- TiSSe in P3m1, on the lattice of HfSSe: rVV10 lowest optical phonon at the zone centre (negative if imaginary) -31.97 cm⁻¹
- L12 Pt3Ti in Pm-3m, under biaxial strain of +2.4% in the (001) plane: MACE-MPA-0 (machine-learned potential) lowest optical phonon at the zone centre (negative if imaginary) 100.8 cm⁻¹
- GeInMg in F-43m: DFT-PBEsol lowest optical phonon at the zone centre (negative if imaginary) 127.3 cm⁻¹
- Al3InN4 in P-43m: PET-OMat-S (machine-learned potential) lowest optical phonon at the zone centre (negative if imaginary) 194.7 cm⁻¹
- O4SiSn in I-4, under biaxial strain of +1% in the (110) plane: DFT-PBEsol lowest optical phonon at the zone centre (negative if imaginary) 114.6 cm⁻¹, mean electronic relative permittivity 2.614, long-wavelength refractive index (mean over directions) 1.617
- As2CaCd2 in P-3m1, biaxially strained by +3% in the (0001) plane, cell otherwise fixed: WC lowest optical phonon at the zone centre (negative if imaginary) 62.52 cm⁻¹
- KMgBi in P4/nmm: PBE+D3 lowest optical phonon at the zone centre (negative if imaginary) 52.76 cm⁻¹
- NiAg3 in I4/mmm: MACE-MPA-0 (machine-learned potential) lowest optical phonon at the zone centre (negative if imaginary) 100.6 cm⁻¹
- AlBaHSi in P3m1, under biaxial strain of -0.8% in the (0001) plane: DFT-PBE lowest optical phonon at the zone centre (negative if imaginary) 139.1 cm⁻¹
- Al2NiRu in P4/mmm, biaxially strained by +3% in the (001) plane, cell otherwise fixed: DFT-PBEsol lowest optical phonon at the zone centre (negative if imaginary) 144.2 cm⁻¹
- GeO3Ti in Pm-3m: DFT-PBE lowest optical phonon at the zone centre (negative if imaginary) -237.9 cm⁻¹
- Ir5Y in P6/mmm: DFT-PBEsol lowest optical phonon at the zone centre (negative if imaginary) -50.47 cm⁻¹
- GaAl2As3 in P3m1, +1.6% uniaxial strain along [1-100], other dimensions held: DFT-PBEsol lowest optical phonon at the zone centre (negative if imaginary) 60.14 cm⁻¹
- HfZrVO6 in P3m1: CHGNet 0.3.0 (machine-learned potential) lowest optical phonon at the zone centre (negative if imaginary) -189.2 cm⁻¹
- AlIn2N4Sc in Pm: PET-OMat-S (machine-learned potential) lowest optical phonon at the zone centre (negative if imaginary) 97.05 cm⁻¹
- NbS2Te2W, isolated sheet: DFT-PBEsol lowest optical phonon at the zone centre (negative if imaginary) 85.11 cm⁻¹